At the LC-ωPBE level, Cs4Se2TeS3 in P1 (ordering with P1 symmetry, 25% of pairs unlike) (remark: doubtful: it includes the strain energy of another functional's geometry) shows a relative energy vs. the P1 ordering with 75% heteroatomic pairs of -0.179 meV/atom.